Calculated properties

Crystal; System; Theory; Remark; Result
reaction Ru(chd)* → Ru* + chd* on Al-terminated RuAl(100); chd: 1,3-cyclohexadiene; rev-vdW-DF2; "this method missed its lab check; only an estimate, as no saddle converged"; E_a from the adsorbed reactant 1.69 eV
reaction Ru(dmbd)(CO)2* → Ru(CO)2* + dmbd* on Ru(10-15); dmbd: 2,3-dimethylbutadiene; optB88-vdW//rev-vdW-DF2; "the same calculation in rev-vdW-DF2 missed its lab check; a bond is so stretched that an adsorbate may be little more than its pieces"; E_a from the adsorbed reactant 0.46 eV
Al(CH3)3Br dissociation into Al(CH3)2Br and CH3 on the Al-terminated (110) surface of γ-TiAl; -; optB88-vdW//rev-vdW-DF2; the same calculation in rev-vdW-DF2 missed its lab check; E_a from the adsorbed reactant 0.69 eV
bond scission in Ta(CH3)3Cl* to give Ta(CH3)2Cl* and CH3* on the N-terminated ε-TaN(10-11) slab; -; RPBE//rev-vdW-DF2; -; E_a from the adsorbed reactant 0.69 eV
surface reaction AlHI2_ads → AlI2_ads + H_ads on IrAl(110), Al/Ir termination; -; r2SCAN+rVV10//rev-vdW-DF2; "the same calculation in rev-vdW-DF2 missed its lab check; a bond is so stretched that an adsorbate may be little more than its pieces"; E_a from the adsorbed reactant 0.20 eV
the reaction MoOF* → MoF* + O* on Mo(111); -; r2SCAN+rVV10//rev-vdW-DF2; the same calculation in rev-vdW-DF2 missed its lab check; E_a from the adsorbed reactant 0.88 eV
SiCl3CH2CHCH2(ads) → CH2CHCH2(ads) + SiCl3(ads) on PtSi(011) with Si termination, axes b < a < c; -; optB88-vdW//rev-vdW-DF2; "the same calculation in rev-vdW-DF2 missed its lab check; a lower path, on which other bonds change too, may exist"; "E_a from the adsorbed reactant 1.50 eV; E_TS − E(gas-phase reactant) -0.33 eV"
reaction Ir(acac)(CO)* → Ir(acac)* + CO* on Ir(211); acac: acetylacetonate; r2SCAN+rVV10//rev-vdW-DF2; the same calculation in rev-vdW-DF2 missed its lab check; E_a from the adsorbed reactant 0.15 eV
surface reaction SiHCl2_ads → SiCl2_ads + H_ads on single-crystal Ni(111); -; RPBE//rev-vdW-DF2; "the saddle is mainly another motion than the bond's breaking; the top lies below the separated reactants or products"; E_a from the adsorbed reactant -0.06 eV
decomposition of adsorbed Ti(HCl)NCl2 to adsorbed TiNCl2 and adsorbed HCl on N/Ti-terminated TiN(100); -; r2SCAN+rVV10//rev-vdW-DF2; "the same calculation in rev-vdW-DF2 missed its lab check; a bond is so stretched that an adsorbate may be little more than its pieces; freeing the products takes more than this barrier; a reactant or product has no intact minimum"; E_a from the adsorbed reactant 0.09 eV
CF3C(O)2CHC(CF3)O* → CHC(CF3)O* + CF3C(O)O* on Cu(111); -; r2SCAN+rVV10//rev-vdW-DF2; the same calculation in rev-vdW-DF2 missed its lab check; E_a from the adsorbed reactant 0.72 eV
surface reaction SiH2F(ads) → SiH2(ads) + F(ads) on C49-TiSi2(021) with Si termination (lattice parameters a < c < b); -; r2SCAN+rVV10//rev-vdW-DF2; the same calculation in rev-vdW-DF2 missed its lab check; E_a from the adsorbed reactant 0.87 eV
SiH3N(CH3)2(ads) → SiH2N(CH3)2(ads) + H(ads) on CoSi2(111) (Si termination, Si precoverage 16.1 nm⁻²); 1.12 nm² cell; RPBE//rev-vdW-DF2; the reactant is unbound in this method, so this means little; E_a from the adsorbed reactant 0.46 eV
surface reaction CH4_ads → CH3_ads + H_ads on CoSi(100), Co/Si termination; -; RPBE//rev-vdW-DF2; the reactant is unbound in this method, so this means little; E_a from the adsorbed reactant 0.81 eV
elementary step CH3CH* + * → CH3C* + H* on tetragonal WSi2(112) with Si termination; -; r2SCAN+rVV10//rev-vdW-DF2; "the same calculation in rev-vdW-DF2 missed its lab check; the surface itself rearranges"; E_a from the adsorbed reactant 0.86 eV
the reaction AlCl2I* → AlClI* + Cl* on Al/Rh-terminated RhAl(110); -; RPBE//rev-vdW-DF2; "a pose with a barely broken bond is lower; the saddle has no imaginary mode on a rigid slab"; E_a from the adsorbed reactant 0.06 eV